Task: estimate the hybrid DFT (HSE06) result for the (110) tetragonal ordered W0.5Mo0.5Al surface [P4mm] (9.1 Å slab).
Answer: work function 4.49 eV

Q: What does DFT (PBEsol) give for the (100) ε1-Cu3Ge surface (10.4 Å slab)?
A: The work function is 4.84 eV.
In experiments on Cu3Ge (Pmmn), the work function is 4.47 eV (epitaxial film on sapphire, average value, Kelvin probe force microscopy).

Q: What does MGGAC give for a (001) slab of Co4SrGe6 (about 8 Å thick, orientation given in the ordered crystal's axes, with lead in place of the outermost germanium)?
A: The work function is 4.43 eV.

Q: What does DFT (r2SCAN) give for the (100) monoclinic Nb6Ti2Zr surface [C2/m] (9.6 Å slab)?
A: The work function is 3.53 eV.